Calculated properties

[LC-ωPBE-D3(BJ)/SMD//B3LYP-D4] wet-etch reaction in which aqueous F⁻ breaks the Si-Si bond of silicon modeled as a Si(OH)3-SiH3 cluster, 4 further explicit waters, etchant at 1 mol/L, associative path (remark: this method missed its lab check; the change with temperature is unreliable): lg(k/s⁻¹) per bond from Eyring theory at 80 °C and c(etchant) = 1 mol/L = 1.7
[DLPNO-CCSD(T)/CBS//B3LYP-D4 plus ωB97M-V/SMD solvation] Si–Si hydrolysis of Si(SiH3)F2-SiH3 (silicon cluster model, aqueous, HF-assisted), 3 further explicit waters, etchant at 1 mol/L, associative path (remark: this method missed its lab check; the change with temperature is unreliable): lg(k/s⁻¹) per bond from Eyring theory at 80 °C and c(etchant) = 1 mol/L = -5.2
[PBE0-D3(BJ)/SMD//B3LYP-D4] HF-induced splitting of Si(OH)3-OSiH3 (SiO2 model cluster) at its Si–O bond with H3O⁺ as co-reactant under aqueous conditions, 3 further explicit waters, etchant at 1 mol/L, its parts already together, associative path (remark: this method missed its lab check; the change with temperature is unreliable): decadic logarithm of the Eyring–Polanyi rate per bond in s⁻¹ at 80 °C with the pre-formed etchant complex at 1 mol dm⁻³ = 1.4
[PBE0-D3(BJ)/SMD//B3LYP-D4] aqueous cleavage of the Hf-N bond of Hf(NH2)3-NHHf(NH2)3 (a cluster model of a nitrogen-rich nitride of Hf) by F⁻, 3 further explicit waters, etchant at 1 mol/L, a path on which the metal first binds the new group (remark: this method missed its lab check; the change with temperature is unreliable; the metal has fewer neighbors than in many solids, so may react far more easily than its film; the metal may hold too few waters; ωB97M-V's barriers on metals are below measured ones; forms with a further bridge, which can be much lower, were left out): lg(k/s⁻¹) per bond from Eyring theory at 80 °C and c(etchant) = 1 mol/L = 8.0
[ωB97M-V/C-PCM//B3LYP-D4] aqueous silicon–silicon bond oxidation in the SiH2(OH)–SiH3 cluster model of Si with peracetic acid as the oxidizer, 3 further explicit waters, etchant at 1 mol/L, multistep oxidation (remark: this method missed its lab check; the change with temperature is unreliable): lg(k/s⁻¹) per bond from Eyring theory at 80 °C and c(etchant) = 1 mol/L = -2.3
[PBE0-D3(BJ)/SMD//B3LYP-D4] the aqueous cleavage of the Si-Si bond of SiH(OH)2-SiH3 (a cluster model of silicon) by OH⁻, 3 further explicit waters, etchant at 1 mol/L, associative path (remark: this method missed its lab check; the change with temperature is unreliable): lg(k/s⁻¹) per bond from Eyring theory at 80 °C and c(etchant) = 1 mol/L = 6.0
[PBE0-D3(BJ)/SMD//B3LYP-D4] aqueous Si(OH)3-OSi(OH)3 + OH⁻ reaction (Si–O cleavage, SiO2 cluster model), 6 further explicit waters, etchant at 1 mol/L, associative path (remark: this method missed its lab check; the change with temperature is unreliable): lg(k/s⁻¹) per bond from Eyring theory at 80 °C and c(etchant) = 1 mol/L = 3.0
[ωB97M-V/C-PCM//B3LYP-D4] Si–Si bond-breaking reaction in H2O solution between the HF2⁻ anion and a corner SiF-Si unit of the H-saturated Si10 cage representing a silicon (111) facet, 3 further explicit waters, etchant at 1 mol/L, associative path (remark: this method missed its lab check; the change with temperature is unreliable): lg(k/s⁻¹) per bond from Eyring theory at 80 °C and c(etchant) = 1 mol/L = -1.8
[PBE0-D3(BJ)/SMD//B3LYP-D4] Nb–N bond cleavage in NbO(OH)2-NHNbO(OH)2 (a cluster model of an oxidized niobium nitride surface) by HF2⁻ in aqueous solution, 3 further explicit waters, etchant at 1 mol/L, a path on which the metal first binds the new group (remark: this method missed its lab check; the change with temperature is unreliable; the metal has fewer neighbors than in many solids, so may react far more easily than its film; the metal may hold too few waters; ωB97M-V's barriers on metals are below measured ones; forms with a further bridge, which can be much lower, were left out): lg(k/s⁻¹) per bond from Eyring theory at 80 °C and c(etchant) = 1 mol/L = 9.4
[PBE0-D3(BJ)/SMD//B3LYP-D4] oxidation by aqueous H2O2 of the Si–Si bond in silicon modeled as a Si(OH)F2–SiH3 cluster, 3 further explicit waters, etchant at 1 mol/L, multistep oxidation (remark: this method missed its lab check; the change with temperature is unreliable): lg(k/s⁻¹) per bond from Eyring theory at 80 °C and c(etchant) = 1 mol/L = 2.0
[PBE0-D3(BJ)/SMD//B3LYP-D4] Si-O bond breaking by H3PO4(aq) in a cluster model of HSQ (SiH3-OSiH3), 3 further explicit waters, etchant at 1 mol/L, direct path with no adduct (remark: this method missed its lab check; the change with temperature is unreliable; a lower path may exist): lg(k/s⁻¹) per bond from Eyring theory at 80 °C and c(etchant) = 1 mol/L = 3.1, lg(k/s⁻¹) per bond from Eyring theory at 160 °C and c(etchant) = 1 mol/L = 3.2
[DLPNO-CCSD(T)/CBS//B3LYP-D4 plus ωB97M-V/SMD solvation] the aqueous cleavage of the Si-N bond of Si(OH)3-NHSiH3 (a cluster model of silicon nitride) by OH⁻, 3 further explicit waters, etchant at 1 mol/L, associative path (remark: this method missed its lab check; the change with temperature is unreliable; ωB97M-V's Si-N barriers are far below those from measured etch rates): lg(k/s⁻¹) per bond from Eyring theory at 80 °C and c(etchant) = 1 mol/L = 3.6